Calculated properties

PBE predicts that TaSiC₂ (P3m1, no. 156) has a volume of 12.4 Å³/atom. HSE03 predicts that TiGeO₄ (Cmmm, no. 65) has a theoretical smallest direct gap of 2.649 eV. PBEsol+U predicts that Pb₂TiSnO₆ (P4mm, no. 99) has a volume of 13.3 Å³/atom. PBE gives LaInV₂O₈ (I4̄m2, no. 119) (keeping the LaYV₂O₈ lattice) a theoretical smallest direct gap of 1.919 eV. PBEsol predicts that RbBe₂BO₃F₂ (R32, no. 155) (-1.2% equibiaxial strain in (0001)) has a strain normal to the (0001) plane of 1.479 %. PET-OMat-S (machine-learned potential) predicts that Ga₃P₂As (P3m1, no. 156) (uniaxially strained by +0.75% along [0001]) has an energy relative to the unstrained cell of 0.531 meV/atom and a uniaxial stress, positive in tension of 1.034 GPa. PBE predicts that InYAl₂N₄ (P3m1, no. 156) has a mean electron mass of 0.21 m_e. r2SCAN gives SnBi (P63/mmc) (remark: doubtful) a mean Fermi velocity of 7.453 10⁵ m/s and an energy relative to the Cmce structure of -28.87 meV/atom. PET-OMat-S (machine-learned potential) predicts that TaMoN₂ (P3m1, no. 156) has a bulk modulus of 241 GPa. PBE gives Co3Ga2Sn2 (Cm) a density of states within about 0.2 eV of the Fermi level of 0.890 states/eV per atom, a spin polarisation near the Fermi level of -36.47 % and a largest spin moment on one atom of 0.996 μB. PBE0 predicts that Ba₂TiPbO₆ (Amm2, no. 38) has a theoretical band gap of 2.60 eV. PBE+D3(BJ) gives PbSnP2 (P3m1) a density of 5.324 g/cm³, a mean distance to the nearest neighbour of 2.564 Å, a lattice constant a of 4.006 Å, a lattice constant c of 8.706 Å and a mean distance from the Sn site to its 4 nearest neighbours of 2.553 Å. PBE gives FePt2Ni (P4/mmm) (+2.4% uniaxial strain along [001], other dimensions held) a mean distance to the nearest neighbour of 2.700 Å, a shortest distance from Ni to its first shell of neighbours of 2.700 Å and a longest distance from Ni to its first shell of neighbours of 2.720 Å. HSE06@PBE gives Cs₂ZnS₂ (Ibam, no. 72) (+1.5% equibiaxial strain in (001)) a theoretical smallest direct gap of 4.135 eV. PBEsol predicts that CuBiF4 (Cmmm) (at 8 GPa) (remark: doubtful) has a density of states within about 0.2 eV of the Fermi level of 0.363 states/eV per atom. PET-MAD-S 1.6 (machine-learned potential) predicts that HfTiO₄ (I4̄m2, no. 119) (+2.4% equibiaxial strain in (001)) has an energy relative to the unstrained cell of 12.60 meV/atom and a mean in-plane stress, positive in tension of 6.612 GPa.